First-principles data

* BaSrZrTaO6 in F-43m: r2SCAN meta-GGA (remark: doubtful: the cell and its end members may not have kept one structure) mixing energy relative to Ba₂ZrTaO₆ and Sr₂ZrTaO₆ in the Fm3̄m structure 3.520 meV per atom
* chalcopyrite CuGaTe2 in I-42d: r2SCAN meta-GGA calculated widest gap in the density of states around EF 0.722 eV, calculated electronic gap between occupied and empty levels 0.722 eV [experimental value: band gap 1.24 eV (chalcopyrite)]
* strontium calcium iron oxide Sr₃CaFe₄O₁₂ in Amm2, #38, neutral vacant Sr site (VSr) (site 3 of 3), 40-atom supercell: v2-sregTM electronic density of states near the Fermi level (within about 0.4 eV) 0.278 states/eV per atom, spin polarisation near the Fermi level -28.53 %, largest local magnetic moment (spin contribution) 2.903 Bohr magnetons
* BaHOCl in Pnma, (010) surface, 7.1 Å film: DFT (PBEsol) valence band maximum below the vacuum level 5.50 eV
* strontium nickel oxide SrNi₄O₈ in R3̄m, #166: DFT (PBEsol) spin polarisation near the Fermi level 45.34 %
* CdSb₆S₈I₄ in P1̄, #2, neutral Cd-on-I antisite (CdI) (3-fold site), 38-atom supercell: HSE06 hybrid DFT calculated widest gap in the density of states around EF 1.002 eV, calculated electronic gap between occupied and empty levels 0.000 eV
* Ruddlesden-Popper Ba2SnO4 in I4/mmm, (100) surface, 10.4 Å film: rigid-ion Morse (force field) γ_surf 1.15 J m-2
* In₅AlAs₃Sb₃ in Pm, #6, neutral vacant As site (VAs) (site 1 of 3), 24-atom supercell: r2SCAN meta-GGA average outward breathing displacement of the defect's nearest neighbours -0.159 angstrom, max. displacement of host atoms 0.765 angstrom
* wurtzite LiBr(101̄0) slab, film thickness 10.7 Å: r2SCAN+rVV10 electron affinity χ 1.76 eV
* Y2Nb2C3 in P-1, neutral C vacancy (next to 2 Nb), 35-atom cell: HISS electronic density of states near the Fermi level (within about 0.4 eV) 0.374 states/eV per atom
* InGaPSb in I212121, S substituting for P, 1 in 8: r2SCAN meta-GGA lattice parameter along the a axis 6.018 angstrom, b lattice parameter 6.046 angstrom, c lattice constant 12.02 angstrom, average bond length at the dopant site (4 nearest neighbors) 2.575 angstrom, relative change in mean atomic volume 1.144 %
* VFeMo6B8 in Cm: PET-OMat-S (machine-learned potential) transverse elastic wave velocity in the polycrystal 4.317 km s⁻¹, Debye temperature from elastic constants 664.5 K
* TlCu2TaS4 in Pm, Sb substituting for Ta, 1 in 4: r2SCAN meta-GGA lattice parameter along the a axis 5.560 angstrom, b lattice parameter 7.449 angstrom, c lattice constant 9.676 angstrom, average bond length at the dopant site (4 nearest neighbors) 2.351 angstrom, relative change in mean atomic volume 2.246 %
* Ba2TiMoO6 in I4/mmm, neutral O vacancy, 30-atom cell: HSE06 hybrid DFT electronic density of states near the Fermi level (within about 0.4 eV) 0.363 states/eV per atom
* Ti3Pt in Pm-3n, Co substituting for Pt, 1 in 8: r2SCAN meta-GGA substitution energy E_sub 2.58 eV
* wurtzite MgTe in P6₃mc, #186, substitutional Pd on the Mg site (PdMg), 1 out of 36: SCAN+rVV10 total spin moment per cell 2 Bohr magnetons, largest local magnetic moment (spin contribution) 0.779 Bohr magnetons